addition OsO4(g) + H2O(g) → OsO3(OH)2(g); ωB97X-D3(BJ); q_Hirshfeld(Os) in the product: 0.93 e